Calculated properties

We ran r2SCAN+rVV10 with HSE06 band edges on Fm-3m NaCl(100) on Cm InGa3N4(010) [wurtzite (11-20)] and found that its ΔE_v (film relative to the substrate) is -2.90 eV and its ΔE_c (film relative to the substrate) is 1.59 eV.
When an orthorhombic LaInO3(001)/cubic Ge(110) stack, lattice match 2 is calculated with r2SCAN+rVV10, the ideal work of separation (W_sep) is 1.41 J m⁻², the shortest interfacial contact distance is 1.84 Å and the dipole-induced potential shift at the interface is -0.849 eV.
We ran r2SCAN+rVV10 with HSE06 band edges on the cubic LaN(100)/cubic SrZrO3(100) heterojunction and found that its ΔE_v (film relative to the substrate) is 1.56 eV and its ΔE_c (film relative to the substrate) is -2.64 eV.
We ran r2SCAN+rVV10 on 1L-MoTe2 on a NiTe2 electrode and found that its rigid work of separation is 0.306 J m⁻², its interfacial spacing is 3.64 Å, its work function Φ of the contact is 4.66 eV and its change in vacuum level upon adsorption of the 2D material is -0.231 eV.
When P63/mmc Zr(10-10) on P63mc GaN(10-10) is calculated with r2SCAN+rVV10, the shortest interfacial contact distance is 2.03 Å and the dipole-induced potential shift at the interface is -0.711 eV.
When the Pt3Pd–a-SiO2 interface is calculated with r2SCAN with HSE06 band edges (remark: a learned potential made the glass; doubtful), the barrier height Φ_Bp is 4.20 eV.
We ran r2SCAN on Hf5CuAl3 in P63/mcm and found that its enthalpy of formation is -0.30 eV/atom.
We ran r2SCAN with HSE06 band edges on MoN in contact with InAs(110) (remark: this method failed a lab check: a barrier's change between two contacts on one III–V crystal; this method failed a lab check: a barrier's change between two nitrides or other such compounds on Si or Ge) and found that its barrier height Φ_Bn is -0.466 eV and its barrier height Φ_Bp is 0.715 eV.
We ran r2SCAN+rVV10 on a cubic RbMnF3(100)/cubic CuI(100) stack and found that its ideal work of separation (W_sep) is 0.382 J m⁻², its shortest interfacial contact distance is 2.07 Å and its dipole-induced potential shift at the interface is -0.675 eV.
When monolayer Sb2Te3 on Ag(100) is calculated with r2SCAN+rVV10 with HSE06 band edges (remark: this method failed a lab check: a barrier's change between two contacts, against spectra), the barrier height Φ_Bn is -0.298 eV and the barrier height Φ_Bp is 1.03 eV.
When P42/mnm SnO2(100) on Pmc21 AlGaN2(010) [wurtzite (10-10)], fit 2 is calculated with r2SCAN+rVV10, the ideal work of separation (W_sep) is 1.32 J m⁻², the shortest interfacial contact distance is 1.88 Å and the dipole-induced potential shift at the interface is 0.900 eV.
We ran r2SCAN on WSi2 in contact with InAlAs2(001) and found that its interfacial energy per unit area (γ_int) is 1.69 J m⁻².
We ran r2SCAN+rVV10 on a cubic SrO(100)/rhombohedral LaAlO3(01-12) stack and found that its shortest interfacial contact distance is 2.36 Å.
When NaSr2CuTi2Ta2O12 in P42/n is calculated with r2SCAN, the bulk modulus B is 174 GPa.
We ran r2SCAN+rVV10 with HSE06 band edges on cubic Fe(110) on cubic KZnF3(110), lattice match 2 (remark: this method failed a lab check: a barrier's change between two metals on one substrate) and found that its barrier height Φ_Bn is 2.21 eV and its barrier height Φ_Bp is 4.17 eV.
When F-43m CuBr(110) on Pnma LaGaO3(100) is calculated with r2SCAN+rVV10 with HSE06 band edges, the ΔE_v (film relative to the substrate) is 2.65 eV and the ΔE_c (film relative to the substrate) is -0.667 eV.